KLaTi2O6 [P4/mmm] | r2SCAN+rVV10 | density 5.19 g/cm³ | energy above competing phases -31 meV/atom | cohesive energy 6.63 eV/atom
La2CoTiO6 [P21/c] | PBE | density 6.39 g/cm³ | energy above competing phases 74 meV/atom | cohesive energy 6.58 eV/atom
Cs2Fe(SO4)F2 [P-1] | r2SCAN+U | density 3.69 g/cm³ | energy above competing phases 53 meV/atom
K1 O6 Ru1 W1 [Ima2, No. 46] | r2SCAN+U | density 5.23 g/cm³ | energy above competing phases 17 meV/atom
Si1 Ta1 Zr1 [I4/mmm, No. 139] | PBE | density 9.10 g/cm³ | cohesive energy 7.01 eV/atom | states at Fermi level 0.50 per eV per atom
Ba5 Cd2 Pd1 [Fmmm, No. 69] | r2SCAN | density 5.03 g/cm³ | energy above competing phases 31 meV/atom | cohesive energy 2.38 eV/atom | states at Fermi level 0.74 per eV per atom
Ca1 Cd2 La1 [Fm3̄m, No. 225] | r2SCAN | density 5.76 g/cm³ | energy above competing phases -43 meV/atom | cohesive energy 2.46 eV/atom | states at Fermi level 0.74 per eV per atom
Be1 Ca1 Ge1 [P4/nmm, No. 129] | r2SCAN | density 3.62 g/cm³ | cohesive energy 3.70 eV/atom | states at Fermi level 0.097 per eV per atom